With LAK, we obtain for Au_Pt in Ir1 Pt1 (Pmmn) (1-in-16 replacement) a DOS near EF (about ±0.4 eV) of 1.167 states/eV per atom.
With PBEsol, we obtain for Hf substituting for Zr (next to 2 Al, 3 Pb and 6 Zr) in Zr4AlPb (P-6m2) (1 in 24) a DOS near EF (about ±0.4 eV) of 0.771 states/eV per atom.
Calculations on Mn_Ni in Co2 Ni1 Si3 V3 (P3m1) (1-in-4 replacement) with PBE yield a DOS near EF (about ±0.4 eV) of 0.492 states/eV per atom, a spin polarization around the Fermi energy of 4.68 %, a total spin magnetic moment of the cell of 0.736 Bohr magnetons and a maximum atom-resolved spin moment of 0.264 Bohr magnetons.
With PBE, we obtain for Al_Ru^{0} in Al1 Nb1 Ru2 (Fm-3m) (32-atom supercell) (remark: doubtful) a DOS near EF (about ±0.4 eV) of 0.191 states/eV per atom.